Calculated properties

formula	case	functional	remark	oxygen-17 quadrupolar coupling C_Q [MHz]
am-InGaZnO₄	O atom (bonded to 1 In and 2 Ga; 3.97 Å from the defect) at interstitial H (charge -1; as a hydroxyl; nearest metals Ga at 2.5 Å, Ga at 2.5 Å, Ga at 2.8 Å, Ga at 2.9 Å and In at 3.0 Å)	LAK on r²SCAN geometries	such values missed their lab check; a learned potential made the glass; metals trap two of the electrons, and in HSE06 such forms are almost never as stable as charge +1; includes a lasting rearrangement of the glass	5.10